First-principles data

Compound	Symmetry	Theory	Bulk modulus [GPa]
In2AlNAs2	P3m1, #156	HSE06	78
Zr5TaAu2	P-4m2, #115	PET-OMat-S (machine-learned potential)	124